ordered In0.5Al0.5Sb [Cm, no. 8] was studied in PBE, where its mean distance from the Al site to its 5 nearest neighbours equals 2.887 Å.

YInAl2N4 [Cm, no. 8] was studied in PBE, where its mean distance from the Al site to its 5 nearest neighbours equals 2.112 Å.